Computed values

- rhombohedral CaIn2GeO6 (space group R-3, no. 148), 20% unlike-species pairs, R-3 ordering: MACE-MPA-0 (machine-learned potential) energy per atom referenced to the R-3-ordered phase with 40% unlike pairs 17.68 meV per atom